First-principles data

DD-PBE0 on HSE06 geometries predicts that the Si_Hf–W_Hf pair in monoclinic HfO2 (P2_1/c, monoclinic) (charge 0, spin 1, about C1 symmetry, nucleus: Hf with 7 O at 2.03 to 2.30 Å, 3.32 Å from the atom with the most spin) (remark: hardly checked against measurements for such a metal; the isotropic part lacks core polarization) has an A_iso(¹⁷⁷Hf) of 10.0 MHz and a ¹⁷⁷Hf anisotropic hyperfine parameter b (A∥ = a + 2b) of 0.32 MHz.
r2SCAN+rVV10 gives a single Zn adatom on bare wurtzite ZnO(10-10) (remark: this method missed its lab check on barriers) a hopping diffusion barrier E_hop along the lowest-barrier direction of 0.352 eV and a hopping diffusion barrier E_hop along the next-easiest direction after the easiest of 0.574 eV.
PBE0-D3(BJ)//ωB97X-D3(BJ) gives the gas-phase dissociative electron attachment e⁻ + SbMe2(NEtMe) → SbMe2⁻ + NEtMe (remark: not checked against measurements) a thermodynamic energy threshold E_thr at 0 K of 1.31 eV.
r2SCAN gives the Zr_Al–Zr_Al pair in AlN (charge -2, atom: Zr with 5 N at 2.14 to 2.73 Å and 1 Zr at 2.74 Å, part of the defect) a ground-state q_Bader(Zr) of 1.49 e.
r2SCAN+rVV10 predicts that (2,4-dimethylpentadienyl)(ethylcyclopentadienyl)ruthenium adsorbed on bare RuAl(110) (not dissociated, surface concentration 1.00E14 cm-2) (remark: partly dissociated, with a bond stretched by over 18%) has a net QTAIM charge of the adsorbate of -1.19 e and a Φ(with adsorbate) − Φ(without adsorbate) of -1.67 eV.
HSE06 gives Fe on Mg's site in MgO (Fm-3m) (charge +1, spin 5/2, about Oh symmetry, nucleus: O with 1 Fe at 2.05 Å and 5 Mg at 2.12 to 2.18 Å, 2.05 Å from the atom with the most spin, mean of 6 alike) a ¹⁷O principal hyperfine coupling constant (smallest in magnitude) of -7.49 MHz, an intermediate-magnitude principal value of the ¹⁷O hyperfine tensor of -7.49 MHz, a principal component of A(¹⁷O) with the largest absolute value of -15.2 MHz and a core contribution to the ¹⁷O Fermi contact term of 3.10 MHz.
r2SCAN-D4//ωB97X-D3(BJ) gives the gas-phase dissociative ionization e⁻ + Sc(OH)(OEt)2 → Sc(OEt)2⁺ + OH + 2 e⁻ (remark: not checked against measurements) a thermodynamic energy threshold E_thr at 0 K of 10.77 eV.
LC-ωPBE-D3(BJ)/SMD//B3LYP-D4 predicts that neutral Si–O bond hydrolysis in Si(OH)3–OSi(OH)2F (SiO2 cluster model) in water (associative reaction in pure water with 3 more waters included explicitly) (remark: this method missed its lab check; in ωB97M-V/SMD it lies below a neighboring minimum, so is no barrier from that side) has a Gibbs free energy of the second transition state (H transfer) relative to the separated reactants at 25 °C of 69.3 kJ/mol and a ΔG(isolated reactants → TS3) at 25 °C with Si-O bond breaking and H transfer in TS3 of 70.6 kJ/mol.
r2SCAN molecular dynamics predicts that one impact of a neutral 50 eV Ar atom on bare Mo(110) (incident at 75° from the normal, on a line that passes 1.83 Å from Mo at the top and 1.43 Å from Mo at the top, slab at 0 K, depths below the host's highest atom, negative above it) (remark: one trajectory, not a mean) has a projectile depth at 26 fs of -3.19 Å, a projectile depth at 30.2 fs of -3.02 Å, a projectile depth at 63.9 fs of -1.88 Å, a projectile depth at 76.9 fs of -1.74 Å, a projectile depth at 89.9 fs of -1.92 Å and a projectile depth at 119.9 fs of -2.97 Å.
RPBE on rescaled rev-vdW-DF2 geometries predicts that H in place of one Ti atom 4.5 Å below the Ti(0001) surface (H sits at the side of the vacancy, whose formation is included) (remark: the same calculation in rev-vdW-DF2 missed its lab check on pure metals; magnetic, but relaxed without spin) has a substitutional energy of H in place of Ti (H from ½ H2 gas, Ti to bulk Ti) of 1.47 eV.
PBEsol on r2SCAN+rVV10 geometries gives a freestanding (101)-oriented rutile GeO2 (P42/mnm) film 6 cation layers thick (2×1 periodicity, 2 × (oxygen exchanged for NH) on each of the two faces per 46 Å² cell) (remark: not checked against measurements; sensitive to the arrangement of H) an absolute vacuum-level difference between the two surfaces of 0.00 eV.
TASK on r2SCAN geometries predicts that α-Ga2O3 in space group R-3c with Zr on 1.56% of its Ga sites, N(Zr) = 6.5×10²⁰ cm⁻³ (neutral dopants on a regular lattice, r2SCAN cell of the dopant-free crystal, SOC off) (remark: the same calculation in HSE06 missed its lab check) has a theoretical bandgap shift of the undoped host with the same number of added electrons and a uniform compensating background of -0.018 eV, an electron optical effective mass (undoped host, same electron concentration, jellium background) of 0.387 mₑ and an unscreened Drude plasma energy with the dopants replaced by jellium at the same free-electron density of 1.52 eV.
optB88-vdW//rev-vdW-DF2 gives (CH3)3CNH2(ads) → CH3C(CH2)(CH3)NH2(ads) + H(ads) on Ru(0001) at a Cl precoverage of 5.9 nm⁻² (surface cell area 1.02 nm²) (remark: the same calculation in rev-vdW-DF2 missed its lab check on clean surfaces' barriers) an activation energy (Ea) relative to the adsorbed reactant state of 1.00 eV and an ETS(covered) − ETS(clean), both relative to the gas phase of 0.34 eV.
rev-vdW-DF2 gives an adsorbed Pd monomer on the clean (0001) surface of beta-Si3N4 (remark: the same calculation in r2SCAN+rVV10 missed its lab check on barriers; the surface is metastable, as it has a lower form) a hopping diffusion barrier E_hop along the lowest-barrier direction of 2.003 eV.
ωB97M-V/C-PCM//B3LYP-D4 gives the aqueous oxidation of the Si-H bond of SiH2(GeH3)-H (a cluster model of SiGe) by H2SO5 (3 further explicit waters, etchant at 1 mol/L, its parts already together, one-step oxidation) (remark: this method missed its lab check; B3LYP-D4 and ωB97M-V disagree, so the saddle may be misplaced; probably too high, as this functional overestimates saddles with a long O-O bond) a free energy of activation ΔG_act (25 °C, max. rise from reactants or any prior minimum) of 158.2 kJ/mol and a common logarithm of the transition-state theory (TST) rate per bond per second with 1 molar pre-associated etchant at 25 °C of -14.9.
r2SCAN+rVV10 gives a gain peak (mostly the antisymmetric C-H stretch of CH3 bonded to O; the lower in wavenumber of 2 such) in the infrared difference spectrum (after less before, reacting groups only, field normal to the surface, 20 cm-1 line width) of the step Si-H* + SiPh(OMe)3 → Si-SiPh(OMe)2* + MeOH on Si(100)-(2×1):H with one H bonded to each Si of every dimer (cell area 1.2 nm²) (remark: the product may have lower forms) a harmonic frequency of 3045 cm-1.
PBE0-D3(BJ)/SMD//B3LYP-D4 with no outer waters and a literature proton hydration energy predicts that the aqueous equilibrium [Sc(C6H5O2)(H2O)6]²⁺ ⇌ [Sc(C6H4O2)(H2O)4]⁺ + 2 H2O + H⁺ (ligand, in any protonation state: catecholate) (remark: the same calculation in ωB97M-V/SMD missed its lab check; the method's mean absolute error on like measurements is 4.1 log units) has a pK_a at 25 °C of -2.6.
r2SCAN on r2SCAN+rVV10 geometries predicts that a Sn atom (bonded to 4 N, and to N of the surface) of intact adsorbed Sn(NMe2)4 on bare, unpassivated (10-10) GaN (1.01 nm⁻² coverage) has a ground-state partial charge on Sn from Bader analysis of 2.12 e, a Sn Bader charge (core-hole state, incl. hole charge) of 2.28 e and a Bader electrons gained by the adsorbate upon core-hole creation (overestimates the charge transfer) of 0.33.
HSE06-D3(BJ)//r2SCAN+rVV10 gives the etch step (*O)2SiF2 + HF(g) + NH3(g) → (*O)SiF3 + *OH + NH3(g) (HF breaking the Si-O back bond, with NH3 as the proton's relay; once the site has reacted with 1 HF) on amorphous SiO2 with 4.1 F per nm² (at the Si that starts bonded to F at 1.56, F at 1.57, O at 1.60 and O at 1.60 Å, whose 1.60 Å bond breaks, 1.45 nm² cell) (remark: one edge is a state of the slab's back; one patch of a glass that a learned potential made; one site of one small amorphous model; the surface is metastable, as it has a lower form) a theoretical initial thin-slab band gap including surface states of 7.66 eV, a vacuum-aligned HOMO level of the starting slab of -9.83 eV, a lowest unoccupied orbital energy of the initial slab on the absolute vacuum scale of -2.17 eV, a theoretical electronic band gap of the thin slab model at the end of the step, including surface states, with any evolved gas removed of 7.71 eV, a vacuum-referenced energy of the slab's highest occupied state after reaction and desorption of any volatile product of -9.68 eV and a vacuum-referenced energy of the slab's lowest unoccupied state after reaction and desorption of any volatile product of -1.97 eV.
LAK on r2SCAN geometries predicts that an O atom (bonded to 3 Zn at 1.87 to 1.93 Å) in a-GaZnO (Ga:Zn = 1:5) (defect-free quenched configuration #5) (remark: such values missed their lab check; a learned potential made the glass) has a ¹⁷O QCC (C_Q) of 2.48 MHz.
r2SCAN with half a core hole predicts that an O atom (neighbours Zn at 1.90 Å (which has 4 O), Zn at 1.95 Å (4 O), In at 2.09 Å (5 O), Zn at 2.09 Å (5 O); 3.29 Å from the defect) at an O vacancy (charge 0; the missing O was bonded to 1 In, 1 Ga and 1 Zn; nearest metals Ga at 1.6 Å, In at 2.4 Å, Zn at 2.5 Å, Zn at 2.8 Å and In at 3.0 Å) in a-InGaZnO4 model prepared by cooling at 270 K/ps (1 eV line broadening, absolute energy scale set by the measured peak of ZnO) (remark: such values missed their lab check; a learned potential made the glass; it may ionize in a larger cell) has a leading-edge position of the O K-edge XAS at σ_abs = 0.25 Mb of 531.40 eV, an O K-edge XAS centroid (528–548 eV) of 539.20 eV, an O K-edge XAS peak position (1st of 4 peaks) of 534.2 eV, an O K-edge NEXAFS peak energy (2nd peak out of 4) of 535.9 eV, an E_peak (O K-edge absorption, peak 3 of 4) of 539.8 eV and a 4th peak energy in O K-XANES (of 4 peaks) of 545.0 eV.
DD-RSH-CAM gives Cr_Al in cubic ordered Ga0.875Al0.125As (F-43m, cubic) (atomically ordered alloy) (remark: may be too deep; this method missed its lab check on levels) an emission FWHM at room temperature for electron capture in charge state 0 of 0.21 eV.
r2SCAN predicts that ZnSe (F-43m) with Al replacing 3.12% of the Zn atoms (6.9×10²⁰ cm⁻³) (neutral dopants on a regular lattice, r2SCAN cell of the dopant-free crystal, SOC off) (remark: the same calculation in HSE06 missed its lab check) has a theoretical bandgap shift of the undoped host with the same number of added electrons and a uniform compensating background of -0.016 eV.
rev-vdW-DF2 predicts that the dissociation of adsorbed BHF into adsorbed BF and H on Ir(100) (remark: the saddle is mainly another motion than the bond's breaking) has a breaking B-H bond distance at the TS of 1.23 Å, a modulus of the imaginary harmonic frequency of the transition structure on a rigid slab of 32 cm-1, a Bader charge on the adsorbate in the transition state (net) of 0.06 e and a ZPE correction to Ea,fwd of -0.01 eV.
r2SCAN on HSE06 geometries gives the F_O–Mg_Ti pair in anatase TiO2 (charge 0, spin 1/2, about C2v symmetry, nucleus: Mg with 5 O at 2.03 to 2.17 Å and 1 F at 2.08 Å, part of the defect, 2.17 Å from the atom with the most spin) (remark: this charge is never the stable one) a ²⁵Mg quadrupolar coupling constant CQ of 6.80 MHz and a ∫(ρ↑ − ρ↓) dV over the atom's Voronoi cell of -0.002 electrons.
HSE06 (partly with r2SCAN force constants) + T-matrix and Boltzmann transport predicts that La_C in 4H-SiC (P6_3mc, hexagonal) (4H, La displaced from the h C lattice site, +2 charge state, 1 unpaired electron, no free-carrier scattering, defect density 1×10²⁰ /cm³, directional average) (remark: the same calculation in r2SCAN missed its lab check on dopants that give free carriers; the defect's scattering is probably a little low; leaves out scattering by the defect's spin or reorientation; from a small supercell, whose images affect the defect strongly) has a lattice contribution to thermal conductivity at room temperature including boundary scattering with Lb = 20 nm of 21.6 W m⁻¹ K⁻¹, a lattice contribution to thermal conductivity at room temperature including boundary scattering with Lb = 100 nm of 40.7 W m⁻¹ K⁻¹ and a lattice contribution to thermal conductivity at room temperature including boundary scattering with Lb = 1000 nm of 60.8 W m⁻¹ K⁻¹.
r2SCAN with semicore states gives a Ga atom (bonded to 6 O at 1.87 to 2.25 Å) in amorphous In-Ga oxide (In:Ga = 1:2) (defect-free, quenched sample 6) (remark: such values missed their lab check; a learned potential made the glass) a gallium-71 quadrupolar coupling C_Q of -29.5 MHz.
HSE06-D3(BJ) on r2SCAN+rVV10 geometries gives an antiparallel MgBr2/HfSe2 heterobilayer (MgBr2 on top) sliding from AbC AcB to AbC BaC stacking (stacking sequence read from the bottom up, capital letters denote anions, lattice-matched by strain) (remark: not checked against measurements) a change in the electrostatic potential rise from the vacuum below to the vacuum above of -29.3 mV and a reversible 2D polarisation P⊥ (half the absolute change in perpendicular dipole moment per unit area) of 0.130 pC/m.
ωB97M-V without VV10//ωB97X-D3(BJ) predicts that gaseous CoCp(PMe3) (name: (cyclopentadienyl)(trimethylphosphine)cobalt) has a dipole moment μ of 4.21 D.
r2SCAN gives the Mg_In–Si_In pair in InP (charge 0, Cs symmetry, local vibrational mode: the 11th highest of 12 found about its light atoms, in a phonon gap) (remark: its lab check passed, but had no case like this; further local modes may be missing) a Δω_harm (²⁸Si→³⁰Si at defect Si) of -0.7 cm-1 and a Δω_harm (²⁴Mg → ²⁶Mg at the defect Mg) of -2.0 cm-1.
HISS gives V_Si near the SiO2/4H-SiC(1-100) interface (0.2 Å deep in the 4H-SiC at interface 2, bonded to 3 C atoms and 1 O atoms) (remark: one site in one model; a metastable level in HSE06; a broken-symmetry spin state; the same calculation in HSE06 missed its lab check) a thermodynamic transition level ε(-1/-2) relative to the 4H-SiC valence band maximum of 2.71 eV.
ωB97M(2) with measured sublimation enthalpies and rev-vdW-DF2's formation energy of the solid predicts that the reaction Ni(iPr-amd)2(g) + Si2H6(g) → NiSi2(s) + 6 C2H2(g) + 4 HCN(g) + 12 H2(g) (iPr-amd: N,N'-diisopropylacetamidinate) (remark: the same calculation in ωB97M-V missed its lab check) has a change in enthalpy on reaction, ΔH, at 298 K of 19.90 eV.